According to transition-state theory on optB88-vdW//r²SCAN+rVV10, the reaction Ru(tmm)(CO)3 → Ru(tmm)(CO)2* + CO (Ru(tmm)(CO)3 = tricarbonyl(trimethylenemethane)ruthenium) on H/Si<sub>0.5</sub>Ge<sub>0.5</sub>(100)-(2×1) (two H per dimer, one on each atom) (1.22 nm² cell, gas at 10 Pa) (remark: r2SCAN+rVV10 missed its lab check on sticking probabilities; one random arrangement of the alloy; with estimated vibrations) has a log10 of the net rate per site in s⁻¹, ignoring competing reactions (150 °C) of -16.0, a log10 of the net rate per site in s⁻¹, ignoring competing reactions (250 °C) of -13.1, a log10 of the net rate per site in s⁻¹, ignoring competing reactions (350 °C) of -11.1 and a log10 of the net rate per site in s⁻¹, ignoring competing reactions (450 °C) of -9.6. At the RPBE//rev-vdW-DF2 level, PO adsorption on Ni-terminated δ-Ni<sub>2</sub>Si(100), axes ordered b < a < c (remark: the same calculation in rev-vdW-DF2 missed its lab check) shows a formation energy (against H2O(g), PH3(g) and H2(g)) of -0.29 eV. According to B2GP-PLYP-D3(BJ)//ωB97X-D3(BJ), the gas-phase dissociation TaCl2Br3 → TaCl2Br2 + Br (remark: not checked against measurements) has a bond dissociation energy at 0 K of 3.07 eV. According to hybrid DFT (HSE06), H in an interstitial position in c-Si (net spin 1 μB at charge 0 and 0 μB at charge -1, in a metastable form at charge 0) (remark: one charge is never the lowest (negative U); such values missed their lab check) has an emission width at 0 K (electron capture at charge 0) of 0.15 eV and an emission width at 0 K (hole capture at charge -1) of 0.13 eV. At the DFT (r2SCAN) level, an ordered alloy formed by replacing 1 out of every 8 In atoms with Ga in indium phosphide (InP) in F-43m, no. 216 (neutral In7GaP8 cell of symmetry F-43m, in shear on (111) along [11-2], other stresses relaxed) shows a true shear stress (at 42% shear strain) of 4.91 GPa. At the r²SCAN + Boltzmann transport with a constant mean free path level, LuMo6S8 in R-3 (r2SCAN structure) (remark: this method missed its lab check; so anisotropic that a polycrystal's value can lie far from the mean) shows an ordinary weak-field Hall coefficient at 295 K (negative if electron-like) (field along a) of 11.8 ×10⁻¹⁰ m³/C, an ordinary weak-field Hall coefficient at 295 K (negative if electron-like) (field along c) of 28.7 ×10⁻¹⁰ m³/C and an ordinary weak-field Hall coefficient at 295 K (negative if electron-like) (averaged over directions) of 17.4 ×10⁻¹⁰ m³/C. At the ωB97X-D3(BJ) level, gaseous Mo(OAc)3 (name: tris(acetato)molybdenum) shows a Mo-O distance (center to ligand) of 2.136 Å, a smallest O-Mo-O angle of 61 degrees and a largest O-Mo-O angle of 163 degrees. According to PBE0-D3(BJ)//ωB97X-D3(BJ), the gas-phase DEA reaction RuI<sub>2</sub>(CO) + e⁻ → RuI(CO)⁻ + I (remark: not checked against measurements) has a thermochemical threshold energy at 0 K of -0.08 eV. According to RPBE//rev-vdW-DF2, the reaction Ru(EtCp)(dmpd)* → Ru(CH3C(CH)CHC(CH2)CH3)(EtCp)* + H* on Ru(0001) precovered with 5.0 O per nm² (1.59 nm² cell, dmpd: 2,4-dimethylpentadienyl) has an energy of the transition state less that on the clean surface, both relative to the gas of 0.10 eV. According to DFT (LDA), anatase TiO2 with 1 W for Ti and 2 N for O in 8 formula units (lowest arrangement found, stress-free, space group Cm, the ideal anatase cell's axes a ≤ b) (remark: not checked against measurements) has a lattice constant a of 3.729 Å, a lattice constant b of 3.825 Å, a lattice constant c of 9.431 Å, a volume per formula unit of 33.63 Å³ and a largest deviation of a cell angle from 90° of 0.8 degrees. At the PBE0-D3(BJ) level, the gas-phase reaction GaCl2(NiPr2) → GaCl2 + NiPr2 shows a Ga-N distance to the leaving ligand in the reactant of 1.790 Å, a total Wiberg-Mayer bond order to the leaving ligand of 1.02, a relaxed force constant of the bond that breaks of 402 N/m, a Bader charge on the leaving ligand in the reactant of -0.44 e and an electronic dissociation energy to unrelaxed fragments of 323 kJ/mol. At the DFT-PBEsol level, C at the Cu/β-Si<sub>3</sub>N<sub>4</sub> coincidence phase boundary, (111) plane of Cu against (0001) plane of β-Si<sub>3</sub>N<sub>4</sub> (one solute atom per 0.50 nm², matched at 9:1 surface cells, rotated by 0°, Si3N4 strained by -0.3% and -0.3%) (remark: the same calculation in r2SCAN missed its lab check; an idealized interface, with no sites tried inside the Si3N4; the conductor would break within itself first; the fracture surfaces are metastable; includes a transfer of charge that parted faces wouldn't have) shows a Rice-Wang change in the work of separation per solute atom (negative if embrittling) (solute on the Si3N4 fracture surface) of -0.22 eV. At the hybrid DFT (HSE06) level, a threefold-coordinated Si atom with one dangling bond and three Si neighbours, near the interface between HfO<sub>2</sub> and Si(001) (0.7 Å into the Si from interface 2, the lower (001) face of Si against HfO2, total charge +1, reaction: Si-H → bare Si + H in a nearby bond) (remark: one path at one site in one model; a carrier stays in the bands, so the reacting atoms have another charge; this method missed its lab check) shows a forward barrier of 1.93 eV. At the ωB97M-V/SMD//B3LYP-D4 with no outer waters level, the aqueous conversion of [Co(NH3)3(H2O)3]²⁺ (octahedral, quartet) to [Co(NH3)3(H2O)3]²⁺ (octahedral, doublet) (remark: not checked against measurements) shows a standard Gibbs energy change at 25 °C of 36.2 kJ/mol. According to HSE06 on r²SCAN+rVV10 geometries, a free-standing (001) film of 2 cation layers cut from polar orthorhombic (Pca21) ZrO2 (polar axis c, with 1 × (OH⁻ added on the positive face and H⁺ added on the negative face) per 27 Å² cell) (remark: not checked against measurements; it may have no barrier to the lower form; sensitive to the arrangement of H; only metastable; the k-mesh can miss a band edge) has an electron affinity (from the bulk band edge, polarization's positive face) of 2.15 eV and an electron affinity (from the bulk band edge, polarization's negative face) of 1.87 eV. At the DD-PBE0 on HSE06 geometries level, Cu in an interstitial position in alpha-Al<sub>2</sub>O<sub>3</sub> (charge +2, spin 1/2, about Ci symmetry, nucleus: Al with 6 O at 1.81 to 2.07 Å, 2.83 Å from the atom with the most spin, mean of 2 alike) (remark: the isotropic part lacks core polarization) shows an isotropic ²⁷Al hyperfine coupling a of -2.15 MHz and an axial ²⁷Al hyperfine coupling b (A∥ = a + 2b) of 0.71 MHz.